Simulation summary

Within r²SCAN+rVV10, the reaction Ti-O + NH3 → Ti-NH2 + H-O of one molecule with one Ti-O bond in SrTiO3 (amorphous) (for one 1.78 Å bond taken as typical, with O (coordinated to 1 Ti and 3 Sr, at 99°, 108° and 133° to the bond) displaced from the attacked Ti (4-fold coordinated by O)) (remark: a learned potential made the glass; other bonds change too) is found to have a ZPE correction to the energy of the reactant complex (relative to the isolated molecule and pristine glass) of 0.14 eV.

Within PBEsol with a finer k-mesh on r²SCAN+rVV10 geometries, an orthorhombic (Pca2_1) Hf0.5Zr0.5O2(001) ferroelectric capacitor with Ta-terminated TaN(111) electrodes at zero bias (abrupt-interface monodomain model, ordered alloy 8 cation planes thick, TaN (rock salt) epitaxially strained to the film, P vs. cubic fluorite, added O coverage of 1/2 per outermost cation at the upper interface, P toward the lower interface) (remark: not checked against measurements; an electrode reconstructed; an electrode reconstructed in the reference capacitor; includes any change in the interface's reconstruction) is found to have an uncorrected ΔE_ox (stoichiometric → oxidised interface, vs. O2 at 0 K) of -5.09 eV per O added.

A suspended (111)-oriented film, 3.03 nm in thickness, of OsAl (Pm-3m, no. 221) (35 atomic layers, Al-terminated on both sides, T = 300 K, transport along [10-1]) was studied in RPBE on rescaled r²SCAN geometries (remark: not checked against measurements), where its ballistic Landauer conductance per unit width at μ − E_F = -0.2 eV equals 35.9 G₀/nm, its ballistic Landauer conductance per unit width at μ − E_F = -0.1 eV equals 36.6 G₀/nm, its ballistic Landauer conductance per unit width at μ − E_F = +0.1 eV equals 30.8 G₀/nm and its ballistic Landauer conductance per unit width at μ − E_F = +0.2 eV equals 29.5 G₀/nm.

Within rev-vdW-DF2, inward carbon diffusion at Al3Ta(110) (Al-terminated) (1.4 C nm⁻², initial state: lowest-energy site ≤ 2.15 Å deep, final state: lowest-energy site 2.15–5 Å deep) (remark: not checked against measurements; a whole plane shifted sideways, so it may depend on the slab's size; a lower route may have been missed) is found to have an overall ΔE‡ (no ZPE correction) of 2.49 eV, a ΔE_ZPE (transition state minus initial state) of -0.03 eV and a pre-exponential factor at 300 °C of 9.6e+12 s⁻¹.